Computed values

In2Sc3P3N2 [C2/m] / PET-OMAD-S (machine-learned potential) / ΔH_f -0.8 eV per atom
TaGeSe2 [P-6m2] / SCAN+rVV10 / ΔH_f -0.4 eV per atom
Ba2CaMg6Sb6 [P-31m] / MS0 (remark: doubtful: it includes the strain energy of another functional's geometry) / ΔH_f -0.8 eV per atom
Ag2ZnGeSe4 [I-42m] / HSE06 / ΔH_f -0.4 eV per atom